Simulation summary

(001)Si/SiO₂ structure, Si atom (bonded to 1 H at 1.49 Å and 3 Si at 2.31 to 2.53 Å; 3.9 Å from the defect's centre; 0.9 Å into the Si from the interface) at a regular Si-Si bond with added H (charge -1; 0.3 Å into the amorphous SiO2 from the interface) in a stack; HSE06 ΔSCF (remark: atoms' shifts narrowly missed their lab check; one small model of the interface; the passivant doesn't stay bonded at the defect; the frozen core made Si's shifts 12% too large in test molecules); Si 2p core-level shift relative to the same atom in the defect-free structure: -1.18 eV
nitrogen-containing SiO₂ on the ±(0001) surfaces of 4H-SiC, Si atom (bonded to 1 H at 1.51 Å, 3 O at 1.66 to 1.76 Å and 1 N at 1.92 Å; bonded to the added H; 2.0 Å into the amorphous SiO2 from the interface at the Si face (0001) of 4H-SiC) at interstitial H (charge -1; 3.1 Å into the amorphous SiO2 from the interface at the Si face (0001) of 4H-SiC) in a stack; r²SCAN ΔSCF on HSE06 geometries (remark: atoms' shifts narrowly missed their lab check; one small model of the interface; the frozen core made Si's shifts 12% too large in test molecules; includes this model's interface dipole); Si 2p binding energy shift with respect to the average in the interior of defect-free 4H-SiC: 0.48 eV
HfO₂/SiO₂ on strained Si₀.₇₅Ge₀.₂₅(001) with the in-plane lattice constant of Si, Si atom (bonded to 1 H at 1.50 Å, 2 Si at 2.34 to 2.35 Å and 1 Ge at 2.40 Å; bonded to the added H; 1.5 Å into the Si0.75Ge0.25 from the Si0.75Ge0.25/SiO2 interface at the channel's upper face) at a Si vacancy with added 3 H (charge -1; 3.2 Å into the Si0.75Ge0.25 from the Si0.75Ge0.25/SiO2 interface at the channel's upper face) in a stack; r²SCAN ΔSCF on HSE06 geometries (remark: atoms' shifts narrowly missed their lab check; one small model of the interface; the alloy is an ordered stand-in; the frozen core made Si's shifts 12% too large in test molecules); Si 2p core-level shift relative to the same atom in the defect-free structure: -0.49 eV
4H-SiC in P63mc, interstitial Pt, 4H polytype, charge +2, atom: Si with 3 C at 1.80 to 1.99 Å and 1 Pt at 2.19 Å, 2.2 Å from the defect; HSE06 ΔSCF on r²SCAN geometries (remark: such values missed their lab check; the frozen core may make Si's shifts 10 to 20% too large); silicon 2p core-electron binding energy minus its value at the same site in the defect-free lattice: 1.21 eV; Si 2p core-level binding energy shift relative to the average over Si sites in the perfect crystal: 1.19 eV
o-phase Hf₀.₅Zr₀.₅O₂(100) on an amorphous SiO₂ layer, Si atom (bonded to 3 O at 1.63 to 1.65 Å and 1 Si at 2.39 Å; 1.4 Å from the defect's centre; 4.1 Å into the amorphous SiO2 from the interface) at an O vacancy (charge 0; 3.0 Å into the amorphous SiO2 from the interface) in a stack; PBEsol ΔSCF on HSE06 geometries (remark: atoms' shifts narrowly missed their lab check; one small model of the interface; the alloy is an ordered stand-in; the frozen core made Si's shifts 12% too large in test molecules); Si 2p core-level shift relative to the same atom in the defect-free structure: -0.59 eV; initial-state Si 2p binding energy shift relative to the same atom in the defect-free structure: -0.17 eV; Si 2p ΔBE, final-state part (with defect minus without, same atom): -0.42 eV
HfO₂/SiO₂ on strained Si₀.₅Ge₀.₅(001) with the in-plane lattice constant of Si, Si atom (bonded to 1 F at 1.61 Å, 2 Si at 2.37 to 2.44 Å and 1 Ge at 2.41 Å; bonded to the added F; 0.5 Å into the Si0.5Ge0.5 from the Si0.5Ge0.5/SiO2 interface at the channel's upper face) at a Si dangling bond (backed by two Si and one Ge) with added F (charge 0; 0.2 Å into the amorphous SiO2 from the Si0.5Ge0.5/SiO2 interface at the channel's upper face) in a stack; r²SCAN ΔSCF on HSE06 geometries (remark: atoms' shifts narrowly missed their lab check; one small model of the interface; the alloy is an ordered stand-in; the frozen core made Si's shifts 12% too large in test molecules); Si 2p core-level shift relative to the mean binding energy inside defect-free Si₀.₅Ge₀.₅: 1.18 eV
Si₃N₄ capped with SiO₂, Si atom (bonded to 3 O at 1.63 to 1.67 Å and 1 Si at 2.48 Å; 1.3 Å from the defect's centre; 5.3 Å into the amorphous SiO2 from the other interface) at an O vacancy (charge 0; 5.1 Å into the amorphous SiO2 from the interface) in a stack; PBEsol ΔSCF on HSE06 geometries (remark: atoms' shifts narrowly missed their lab check; one small model of the interface; the frozen core made Si's shifts 12% too large in test molecules; includes this model's interface dipole); Si 2p core-level shift with respect to the mean binding energy in the interior of a-Si₃N₄ without the defect: 1.06 eV; Si 2p core-level shift in the initial-state approximation, relative to the average for atoms inside the amorphous Si₃N₄ in the absence of the defect: 0.60 eV; final-state contribution to the Si 2p core-level shift relative to the mean line inside defect-free amorphous Si₃N₄: 0.46 eV
SiO2 on Si0.75Ge0.25(001) strained to Si, Si atom (bonded to 1 H at 1.48 Å, 2 O at 1.64 to 1.65 Å and 1 Si at 2.31 Å; bonded to the added H; 0.2 Å into the Si0.75Ge0.25 from the interface) at interstitial H (charge 0; spin moment 1 μB; 0.6 Å into the amorphous SiO2 from the interface) in a stack; PBEsol ΔSCF on HSE06 geometries (remark: atoms' shifts narrowly missed their lab check; one small model of the interface; the alloy is an ordered stand-in; the mean of any spin-split line; includes a wider rearrangement of the stack; the frozen core made Si's shifts 12% too large in test molecules); Si 2p core-level shift relative to the same atom in the defect-free structure: -0.25 eV
InP, complex formed by an O atom occupying a P lattice site and a Si atom occupying an In lattice site (O_{P}–Si_{In}), charge 0, atom: Si with 1 O at 1.62 Å and 3 P at 2.28 to 2.37 Å, part of the defect; HSE06 ΔSCF on r²SCAN geometries (remark: such values missed their lab check; one k-point can split like atoms by about 0.3 eV; the frozen core may make Si's shifts 10 to 20% too large); Si 2p BE shift referenced to the silicon-on-indium defect with charge +1: -0.26 eV
(001)Si/Si₄O₅N₂ structure, Si atom (bonded to 1 P at 2.26 Å and 3 Si at 2.36 to 2.39 Å; bonded to the added P; 2.1 Å into the Si from the interface) at a Si dangling bond (backed by three Si, a centre of the Pb family) with P in place of the Si (charge 0; 0.9 Å into the Si from the interface) in a stack; r²SCAN ΔSCF on HSE06 geometries (remark: atoms' shifts narrowly missed their lab check; one small model of the interface; the frozen core made Si's shifts 12% too large in test molecules); Si 2p core-level shift relative to the same atom in the defect-free structure: 0.44 eV
(001)-oriented monoclinic HfO₂ on amorphous SiO₂, Si atom (bonded to 4 O at 1.62 to 1.66 Å; 2.7 Å from the defect's centre; 4.4 Å into the amorphous SiO2 from the interface) at an O vacancy (charge +2; 6.2 Å into the amorphous SiO2 from the interface) in a stack; r²SCAN ΔSCF on HSE06 geometries (remark: atoms' shifts narrowly missed their lab check; one small model of the interface; includes a wider rearrangement of the stack; atoms move off their sites; the frozen core made Si's shifts 12% too large in test molecules; not converged with the cell's size); Si 2p core-level shift with respect to the mean binding energy in the interior of a-SiO₂ without the defect: 0.97 eV
(001)Si/Si₃N₄ structure, Si atom (bonded to 1 F at 1.65 Å, 1 N at 1.76 Å and 2 Si at 2.35 to 2.42 Å; bonded to the added F; 1.1 Å into the Si from the interface) at an N vacancy with added 2 F (charge +1; 0.2 Å into the Si from the interface) in a stack; PBEsol ΔSCF on HSE06 geometries (remark: atoms' shifts narrowly missed their lab check; one small model of the interface; the frozen core made Si's shifts 12% too large in test molecules); Si 2p CLS vs. the average BE inside defect-free Si: 2.05 eV; Si 2p binding energy shift due to initial-state effects, relative to the line averaged over the silicon interior before the defect is introduced: 1.60 eV; final-state contribution to the Si 2p core-level shift relative to the mean line inside defect-free Si: 0.45 eV
(001)Si/HfO₂ structure, Si atom (bonded to 1 O at 1.77 Å, 2 Si at 2.42 to 2.43 Å and 1 Hf at 3.08 Å; 1.3 Å from the defect's centre; 0.1 Å into the Si from the interface) at an O vacancy (charge 0; 1.0 Å into the amorphous HfO2 from the interface) in a stack; HSE06 ΔSCF (remark: atoms' shifts narrowly missed their lab check; one small model of the interface; the frozen core made Si's shifts 12% too large in test molecules); Si 2p CLS vs. the average BE inside defect-free Si: 0.85 eV